Computed values

With HISS, we obtain for an O vacancy near the (11-20)-oriented 4H-SiC/SiO2 interface (0.0 Å into the amorphous SiO2 from interface 1, total charge 0, reaction: Si-Si + H2O → Si-OH + H-Si) (remark: one path at one site in one model; an end point may not be fully relaxed; may include a change elsewhere in the stack; not checked against measurements) an energy of the transition state relative to the neutral site alone and H2O in the gas of 1.79 eV and an energy of the final state relative to the neutral site alone and H2O in the gas of -0.04 eV.